Calculated properties

Q: What does r2SCAN give for the (10-10) surface of CaCu5-type LaNi5 (P6/mmm) (ending in Ni over 2 Ni and, on the other side, ending in LaNi over Ni)?
A: The mean surface energy is 1.84 J/m² and the mean tensile surface stress averaged over directions is 1.6 N/m.

Task: estimate the r2SCAN result for a Nb3Ru4Ta(100) slab (P4/mmm) (outermost layer TaNb3, subsurface 4 Ru and, on the other side, outermost layer 4 Ru, subsurface TaNb3).
Answer: mean surface energy 2.60 J/m² and mean tensile surface stress averaged over directions 2.1 N/m

Q: What does r2SCAN give for a gamma-CuTi(101) slab (P4/nmm) (outermost layer Ti, subsurface Ti and, on the other side, outermost layer Cu, subsurface Cu)?
A: The mean surface energy is 2.30 J/m² and the mean tensile surface stress averaged over directions is 2.0 N/m.

Q: What does r2SCAN give for the (100) surface of La4Ni2Zn3 (P2/m) (ending in Zn over La and, on the other side, ending in La over Zn)?
A: The mean surface energy is 0.86 J/m² and the mean tensile surface stress averaged over directions is 0.5 N/m.